DFT results

At the r2SCAN+U level, Ca2MnF6 (No. 164) shows a calculated density of 3.60 g/cm^3 and an energy relative to the most stable decomposition products of 17 meV atom⁻¹.
At the r2SCAN level, Sr4Pd3P (No. 25) shows a calculated density of 5.32 g/cm^3, an energy relative to the most stable decomposition products of 50 meV atom⁻¹, a cohesive energy of the solid of 3.63 eV atom⁻¹ and a DOS at the Fermi level of 0.39 per eV per atom.
At the r2SCAN level, Dy3Co6Ge5 (Immm) shows a calculated density of 9.12 g/cm^3, an energy relative to the most stable decomposition products of 53 meV atom⁻¹ and a DOS at the Fermi level of 0.52 per eV per atom.
According to r2SCAN, Mn3Fe4 (I4/mmm) has a calculated density of 7.29 g/cm^3, an energy relative to the most stable decomposition products of 62 meV atom⁻¹, a cohesive energy of the solid of 3.99 eV atom⁻¹ and a DOS at the Fermi level of 0.75 per eV per atom.